Simulation summary

Compound	Functional	Remark	Result
LaPb3 (111) [Pm-3m]/Li2S (111) [Fm-3m] contact	r2SCAN+rVV10 with HSE06 band edges	this method failed a lab check: a barrier's change between two metals on one substrate	electron Schottky barrier 1.78 eV; hole Schottky barrier 2.54 eV
Ni2Si deposited on N-terminated diamond (111)	r2SCAN with HSE06 band edges	this method failed its lab check	electron Schottky barrier 0.87 eV; hole Schottky barrier 4.43 eV
Li3As (0001) [P63/mmc]/LaAlO3 (01-12) [R-3c] junction	r2SCAN+rVV10	-	shortest interatomic distance across the interface 1.78 angstrom
LaRh (010) [Cmcm]/NaHF2 (01-12) [R-3m] contact	r2SCAN+rVV10 with HSE06 band edges	this method failed a lab check: a barrier's change between two metals on one substrate	electron Schottky barrier 1.42 eV; hole Schottky barrier 8.00 eV